Computed values

When Cr6Rh5Pt [Immm] is calculated with r²SCAN, the states at the Fermi level is 1.00 per eV per atom.
When rubidium sodium niobium telluride (Rb₂NaNbTe₄) [I4̄2m, No. 121] is calculated with r²SCAN+rVV10, the quadrupole coupling size (Na) is 1.97 MHz, the highest NQR line (Na) is 0.987 MHz, the field gradient Vzz (Nb) is -0.91 ×10²¹ V/m², the field gradient's asymmetry (Nb) is 0.00, the quadrupole coupling size (Nb) is 7.05 MHz and the highest NQR line (Nb) is 1.17 MHz.
When intermetallic Sc₅RuAu₄ [P4/mmm, No. 123] is calculated with r²SCAN, the states at the Fermi level per eV per atom of its element (Sc 3d) is 0.65, the states at the Fermi level per eV per atom of its element (Ru 4d) is 0.31 and the states at the Fermi level per eV per atom of its element (Au 5d) is 0.098.
When lead iron oxide (PbFeO₄) [P2/c, No. 13] is calculated with r²SCAN+U, the bulk modulus is 150 GPa.